First-principles data

Compound  Symmetry  System  Functional  Seebeck coefficient without doping at 300 K, with scattering in proportion to the density of states [μV/K]
Na2HgSn  Cmcm  temperature: 300  scattering in proportion to the density of states in r2SCAN with spin-orbit coupling  -25